Computed values

| Compound | Space group | Method | Result |
|---|---|---|---|
| YAl₂C₂ | No. 164 | r2SCAN | volumetric mass density 4.06 g cm⁻³; ΔE vs. competing phases 318 meV/atom; atomisation energy per atom 5.45 eV per atom |
| Pb₂SnBrF₅ | No. 8 | r2SCAN+rVV10 | volumetric mass density 7.29 g cm⁻³; ΔE vs. competing phases -3 meV/atom |
| Li₂BC | No. 187 | r2SCAN | volumetric mass density 1.51 g cm⁻³; ΔE vs. competing phases 22 meV/atom; atomisation energy per atom 4.55 eV per atom; DOS at the Fermi level 0.14 per eV per atom |
| Na₅Li₂Hg | No. 123 | r2SCAN | volumetric mass density 2.33 g cm⁻³; ΔE vs. competing phases 32 meV/atom; atomisation energy per atom 1.22 eV per atom; DOS at the Fermi level 0.38 per eV per atom |
| W₂Ga₅ | No. 127 | r2SCAN+rVV10 | volumetric mass density 10.77 g cm⁻³; ΔE vs. competing phases 96 meV/atom; atomisation energy per atom 4.53 eV per atom; DOS at the Fermi level 0.39 per eV per atom |
| CeTh₂O₄Se₂ | No. 107 | r2SCAN | volumetric mass density 8.79 g cm⁻³; ΔE vs. competing phases 18 meV/atom; atomisation energy per atom 7.00 eV per atom |
| RbSnSb | No. 186 | r2SCAN | volumetric mass density 4.61 g cm⁻³; ΔE vs. competing phases -31 meV/atom; atomisation energy per atom 2.62 eV per atom |
| ScTc₂Al | No. 225 | r2SCAN | volumetric mass density 7.16 g cm⁻³; ΔE vs. competing phases 317 meV/atom; atomisation energy per atom 5.19 eV per atom; DOS at the Fermi level 0.92 per eV per atom |